First-principles data

## trigonal HfZr3S4Se4 [P3m1, No. 156], neutral point defect V_Se (next to 1 Hf and 2 Zr), vs. pure elements, 36 atoms/cell
LDA results
remark: doubtful: it includes the strain energy of another functional's geometry
formation energy E_f: 2.61 eV

## Nb2W3MoC6 [Pmm2], neutral C vacancy (site 3 of 6), 48-atom cell, from the pure elements
PBEsol results
formation energy E_f: 2.00 eV